Mn2RuIr9 [P4/mmm] by r²SCAN -> N(EF) 0.76 per eV per atom
Sc4RuGa [P4/mmm] by r²SCAN -> N(EF) 0.79 per eV per atom
Cu2AsCl6 [C2/c] by r2SCAN+U+rVV10 -> N(EF) 0.36 per eV per atom
Ce3PdPt2InSn2 [Amm2] by r²SCAN -> N(EF) 0.71 per eV per atom
CrTa3Se6 [P6_322] by r²SCAN -> N(EF) 0.29 per eV per atom
Y5Au4In [P4/mmm] by r²SCAN -> N(EF) 0.58 per eV per atom
Y4Pt3Sn [Pmm2] by r²SCAN -> N(EF) 0.73 per eV per atom
YSc3Pd2 [Pmc2_1] by r²SCAN -> N(EF) 1.05 per eV per atom
HfPt2Zn2 [Fddd] by r²SCAN -> N(EF) 0.16 per eV per atom
Mg2RhPt3Si4 [P-4m2] by r²SCAN -> N(EF) 0.32 per eV per atom
FrTlH [R-3m] by r2SCAN+rVV10 -> N(EF) 0.063 per eV per atom
Ba2YbCu4O8 [Cmmm] by r²SCAN -> N(EF) 0.16 per eV per atom
Y3Ni8Zn [R3m] by r²SCAN -> N(EF) 0.62 per eV per atom
alpha-ThSi2 by r²SCAN -> N(EF) 0.68 per eV per atom
Ca2Fe3Al9 [C2/c] by r²SCAN -> N(EF) 0.48 per eV per atom
Nb2Fe5AlB2 [P4/mbm] by r²SCAN -> N(EF) 0.29 per eV per atom
Y2Pd3ZnAl4 [P-4m2] by r²SCAN -> N(EF) 0.62 per eV per atom
CaScAl [P6_3/mmc] by r²SCAN -> N(EF) 0.22 per eV per atom
Y2Co2NiB6 [Cmmm] by r²SCAN -> N(EF) 0.33 per eV per atom
TiNiB [Cmcm] by r²SCAN -> N(EF) 0.57 per eV per atom
Rh4B3 [R-3m] by r²SCAN -> N(EF) 0.43 per eV per atom
Ca2IrPd3Si4 [P-4m2] by r²SCAN -> N(EF) 0.35 per eV per atom
Sr2NiPtIn4 [Amm2] by r²SCAN -> N(EF) 0.42 per eV per atom
Er3Os4Ge13 [Pm-3n] by r²SCAN -> N(EF) 0.32 per eV per atom